First-principles data

DFT-r2SCAN gives an O vacancy adjacent to Na replacing Mg in rock-salt MgO (charge -1) (remark: such values missed their lab check, which had only other elements; the frozen core may make Mg's shifts 10 to 20% too large) an initial-state chemical shift of the Mg 2p binding energy with respect to the defect-free host, averaged over 4 atoms located 2.4 Å from the center of the defect of -0.37 eV, an initial-state chemical shift of the Mg 2p binding energy with respect to the defect-free host, averaged over 5 atoms located 3.1 Å from the center of the defect of -0.38 eV, an initial-state ΔBE(Mg 2p) vs. defect-free crystal (single atom at r = 3.8 Å from defect center) of -0.37 eV and an initial-state chemical shift of the Mg 2p binding energy with respect to the defect-free host, averaged over 3 atoms located 4.4 Å from the center of the defect of -0.52 eV.